| Crystal | System | Functional | Remark | Energy of the final state with respect to the neutral dangling bond plus free NH₃ [eV] |
|---|---|---|---|---|
| a Si dangling bond (backed by one Ge, one O and one Si) near the interface of HfO2/SiO2 on Si0.5Ge0.5(001) strained to Si | 0.7 Å into the Si0.5Ge0.5 from interface 1, the upper (001) face of Si0.5Ge0.5 against SiO2, total charge 0, reaction: Si• + NH3 → Si-NH2 + H | HISS | one path at one site in one model; the released atom ends up bonded, not free; not checked against measurements | -0.37 |